r2SCAN shifted to the HSE06 gap run on Mg3MoH6 [R-3, rhombohedral] finished: long-wavelength refractive index = 2.85, ε_∞ = 8.13, n(589 nm) = 3.51, birefringence Δn at long wavelengths = 0.422, Δn(589 nm) = 1.472, E_onset (direct absorption, α = 1/μm) = 1.92 eV
r2SCAN+U shifted to the HSE06 gap run on CeVO3 [P21/c] finished: long-wavelength refractive index = 2.23, ε_∞ = 4.96, n(589 nm) = 2.32, birefringence Δn at long wavelengths = 0.186, Δn(589 nm) = 0.280, E_onset (direct absorption, α = 1/μm) = 2.75 eV
r2SCAN+rVV10 shifted to the HSE06 gap run on C12H18N2O4 [P21, monoclinic] finished: long-wavelength refractive index = 1.63, ε_∞ = 2.66, n(589 nm) = 1.65, birefringence Δn at long wavelengths = 0.075, Δn(589 nm) = 0.082, ν_d = 51
r2SCAN shifted to the HSE06 gap run on BaCu2SiSeS3 [P1, triclinic] finished: long-wavelength refractive index = 2.35, ε_∞ = 5.52, n(589 nm) = 2.48, birefringence Δn at long wavelengths = 0.180, Δn(589 nm) = 0.222, ν_d = 13
r2SCAN shifted to the HSE06 gap run on Sr3Ir2O7 [P2/c] finished: long-wavelength refractive index = 3.69, ε_∞ = 13.6, birefringence Δn at long wavelengths = 1.440, Δn(589 nm) = 1.890, E_onset (direct absorption, α = 1/μm) = 1.44 eV, theoretical absorption edge offset above E_g = 0.09 eV
r2SCAN shifted to the HSE06 gap run on Lu2Mo3O12 [C2/c] finished: long-wavelength refractive index = 2.16, ε_∞ = 4.67, n(589 nm) = 2.22, birefringence Δn at long wavelengths = 0.103, Δn(589 nm) = 0.114, ν_d = 25
r2SCAN+U shifted to the HSE06 gap run on CrAmO3 [Pnma] finished: long-wavelength refractive index = 2.32, ε_∞ = 5.36, n(589 nm) = 2.45, birefringence Δn at long wavelengths = 0.082, Δn(589 nm) = 0.132, ν_d = 8.6
r2SCAN shifted to the HSE06 gap run on NbO2F [Cc, monoclinic] finished: long-wavelength refractive index = 2.00, ε_∞ = 3.99, n(589 nm) = 2.07, birefringence Δn at long wavelengths = 0.320, Δn(589 nm) = 0.361, ν_d = 20
r2SCAN+U shifted to the HSE06 gap run on MgZn4Co6O16 [Cm, monoclinic] finished: long-wavelength refractive index = 2.86, ε_∞ = 8.17, n(589 nm) = 2.94, birefringence Δn at long wavelengths = 0.277, Δn(589 nm) = 0.252, E_onset (direct absorption, α = 1/μm) = 0.90 eV
r2SCAN shifted to the HSE06 gap run on Pa(SO4)2F [P-3m1, trigonal] finished: long-wavelength refractive index = 1.91, ε_∞ = 3.66, n(589 nm) = 1.98, birefringence Δn at long wavelengths = 0.095, Δn(589 nm) = 0.123, ν_d = 15
r2SCAN+U shifted to the HSE06 gap run on Fe2OF3 [Pmn21, orthorhombic] finished: long-wavelength refractive index = 1.82, ε_∞ = 3.33, n(589 nm) = 1.86, birefringence Δn at long wavelengths = 0.207, Δn(589 nm) = 0.289, E_onset (direct absorption, α = 1/μm) = 1.70 eV
r2SCAN shifted to the HSE06 gap run on NaBi2SbO6 [R3, rhombohedral] finished: long-wavelength refractive index = 2.18, ε_∞ = 4.76, n(589 nm) = 2.26, birefringence Δn at long wavelengths = 0.045, Δn(589 nm) = 0.056, ν_d = 21
r2SCAN+rVV10 shifted to the HSE06 gap run on KB5O7(OH)2·H2O [P21/c, monoclinic] finished: long-wavelength refractive index = 1.53, ε_∞ = 2.34, n(589 nm) = 1.54, birefringence Δn at long wavelengths = 0.061, Δn(589 nm) = 0.062, ν_d = 88
r2SCAN+U+rVV10 shifted to the HSE06 gap run on TlCeVCl6 [P-31c] finished: long-wavelength refractive index = 1.72, ε_∞ = 2.95, n(589 nm) = 1.74, birefringence Δn at long wavelengths = 0.026, Δn(589 nm) = 0.030, ν_d = 42
r2SCAN shifted to the HSE06 gap run on SrHCl3 [P21/c, monoclinic] finished: long-wavelength refractive index = 1.69, ε_∞ = 2.85, n(589 nm) = 1.71, birefringence Δn at long wavelengths = 0.130, Δn(589 nm) = 0.138, ν_d = 47
r2SCAN shifted to the HSE06 gap run on RaNb2O6 [P21/c, monoclinic] finished: long-wavelength refractive index = 2.13, ε_∞ = 4.55, n(589 nm) = 2.19, birefringence Δn at long wavelengths = 0.076, Δn(589 nm) = 0.092, ν_d = 27
r2SCAN+rVV10 shifted to the HSE06 gap run on BaAg2ZrS4 [I222, orthorhombic] finished: long-wavelength refractive index = 2.55, ε_∞ = 6.49, n(589 nm) = 2.83, birefringence Δn at long wavelengths = 0.064, Δn(589 nm) = 0.151, E_onset (direct absorption, α = 1/μm) = 1.91 eV
r2SCAN shifted to the HSE06 gap run on NaLi4ReO6 [C2/m, monoclinic] finished: long-wavelength refractive index = 2.13, ε_∞ = 4.53, n(589 nm) = 2.23, birefringence Δn at long wavelengths = 0.042, Δn(589 nm) = 0.053, ν_d = 14
r2SCAN shifted to the HSE06 gap run on CaAsS3 [P21/c, monoclinic] finished: long-wavelength refractive index = 2.39, ε_∞ = 5.71, n(589 nm) = 2.53, birefringence Δn at long wavelengths = 0.059, Δn(589 nm) = 0.069, ν_d = 12
r2SCAN shifted to the HSE06 gap run on Pr2ZnPdO6 [P21/c, monoclinic] finished: long-wavelength refractive index = 2.45, ε_∞ = 5.99, n(589 nm) = 2.61, birefringence Δn at long wavelengths = 0.035, Δn(589 nm) = 0.042, ν_d = 11
r2SCAN+rVV10 shifted to the HSE06 gap run on ordered MgTe0.75Se0.25 [P-4m2, tetragonal] finished: long-wavelength refractive index = 2.23, ε_∞ = 4.99, n(589 nm) = 2.36, birefringence Δn at long wavelengths = 0.010, Δn(589 nm) = 0.016, ν_d = 13
r2SCAN+rVV10 shifted to the HSE06 gap run on C8H6Br2Cl2CuN4 [P21/c, monoclinic] finished: long-wavelength refractive index = 1.87, ε_∞ = 3.48, n(589 nm) = 1.93, birefringence Δn at long wavelengths = 0.275, Δn(589 nm) = 0.281, E_onset (direct absorption, α = 1/μm) = 2.75 eV
r2SCAN+U shifted to the HSE06 gap run on Ba3Hf2MoO9 [C2/m] finished: long-wavelength refractive index = 2.17, ε_∞ = 4.73, n(589 nm) = 2.26, birefringence Δn at long wavelengths = 0.038, Δn(589 nm) = 0.056, E_onset (direct absorption, α = 1/μm) = 3.21 eV
r2SCAN shifted to the HSE06 gap run on RhSnSbO6 [P42nm, tetragonal] finished: long-wavelength refractive index = 2.16, ε_∞ = 4.67, n(589 nm) = 2.23, birefringence Δn at long wavelengths = 0.183, Δn(589 nm) = 0.205, ν_d = 22
r2SCAN+rVV10 shifted to the HSE06 gap run on C14H32CaN10O16 [P-1, triclinic] finished: long-wavelength refractive index = 1.67, ε_∞ = 2.80, n(589 nm) = 1.72, birefringence Δn at long wavelengths = 0.346, Δn(589 nm) = 0.415, ν_d = 20
r2SCAN+rVV10 shifted to the HSE06 gap run on ordered SiSe1.5S0.5 [Cm, monoclinic] finished: long-wavelength refractive index = 2.22, ε_∞ = 4.95, n(589 nm) = 2.31, birefringence Δn at long wavelengths = 0.263, Δn(589 nm) = 0.293, ν_d = 19
r2SCAN shifted to the HSE06 gap run on NaEuCr2O8 [I-4, tetragonal] finished: long-wavelength refractive index = 2.19, ε_∞ = 4.80, n(589 nm) = 2.36, birefringence Δn at long wavelengths = 0.079, Δn(589 nm) = 0.136, E_onset (direct absorption, α = 1/μm) = 2.58 eV
r2SCAN+rVV10 shifted to the HSE06 gap run on Li2SmHoTe4 [P2/m, monoclinic] finished: long-wavelength refractive index = 2.79, ε_∞ = 7.81, n(589 nm) = 3.22, birefringence Δn at long wavelengths = 0.135, Δn(589 nm) = 0.275, E_onset (direct absorption, α = 1/μm) = 2.68 eV
r2SCAN+U shifted to the HSE06 gap run on CuMgCoF6 [C2/c] finished: long-wavelength refractive index = 1.50, ε_∞ = 2.26, n(589 nm) = 1.52, birefringence Δn at long wavelengths = 0.023, Δn(589 nm) = 0.023, ν_d = 43
r2SCAN shifted to the HSE06 gap + spin-orbit coupling run on Bi2Sn2Se5 [P-3m1] finished: long-wavelength refractive index = 5.73, ε_∞ = 32.9, n(589 nm) = 5.12, birefringence Δn at long wavelengths = 0.593, Δn(589 nm) = 0.529, E_onset (direct absorption, α = 1/μm) = 0.31 eV
r2SCAN+U shifted to the HSE06 gap run on NiTcO5 [C2/c] finished: long-wavelength refractive index = 2.07, ε_∞ = 4.27, n(589 nm) = 2.18, birefringence Δn at long wavelengths = 0.073, Δn(589 nm) = 0.094, E_onset (direct absorption, α = 1/μm) = 2.87 eV
r2SCAN shifted to the HSE06 gap run on CuF3 [R-3c, rhombohedral] finished: long-wavelength refractive index = 2.01, ε_∞ = 4.06, n(589 nm) = 2.15, birefringence Δn at long wavelengths = 0.044, Δn(589 nm) = 0.056, ν_d = 9.1